orthorhombic VIr<sub>5</sub> (Cmmm) by OFR2 => electronic density of states near the Fermi level (within about 0.2 eV) 0.638 states/eV per atom
tetragonal RuCo<sub>2</sub>NiAl<sub>4</sub> (P4/mmm), -1.2% isotropic strain within the (100) plane by PBEsol => electronic density of states near the Fermi level (within about 0.2 eV) 0.468 states/eV per atom, largest on-site spin moment 0.000 μ_B, E<sub>strained</sub> − E<sub>unstrained</sub> 3.382 meV/atom, mean biaxial stress (tension positive) -3.828 GPa
hexagonal Ag<sub>2</sub>Pb<sub>3</sub> (P6<sub>3</sub>/mmc) by PBEsol => electronic density of states near the Fermi level (within about 0.2 eV) 0.468 states/eV per atom
monoclinic MnAu<sub>3</sub>Ga (P2<sub>1</sub>/m) by r²SCAN => electronic density of states near the Fermi level (within about 0.2 eV) 0.283 states/eV per atom, spin polarisation in the vicinity of the Fermi level -8.39 %, largest on-site spin moment 4.289 μ_B
orthorhombic Mo<sub>3</sub>Ru<sub>3</sub>AgAl (Pmm2), sheared by +1.5% between the [010] and [001] axes by PBEsol => electronic density of states near the Fermi level (within about 0.2 eV) 0.955 states/eV per atom, E<sub>strained</sub> − E<sub>unstrained</sub> 0.497 meV/atom, shear stress τ 0.730 GPa
tetragonal YTiNbIr<sub>2</sub> (I-4m2) by HSE06 => electronic density of states near the Fermi level (within about 0.2 eV) 0.505 states/eV per atom, arithmetic mean of the Voigt and Reuss shear moduli 53.98 GPa, VRH Young's modulus 146.7 GPa, C<sub>11</sub> 252.8 GPa, C<sub>12</sub> 124.7 GPa, C<sub>13</sub> 136.5 GPa
tetragonal BaCuAsF (P4/nmm) by HSEsol => electronic density of states near the Fermi level (within about 0.2 eV) 0.295 states/eV per atom
BaSrMnZn2As2O2 (I4mm), -0.5% biaxial strain in the (001) plane by PBEsol => electronic density of states near the Fermi level (within about 0.2 eV) 0.343 states/eV per atom, spin polarisation in the vicinity of the Fermi level -74.45 %, largest on-site spin moment 3.928 μ_B, E<sub>strained</sub> − E<sub>unstrained</sub> 0.428 meV/atom, mean biaxial stress (tension positive) -0.645 GPa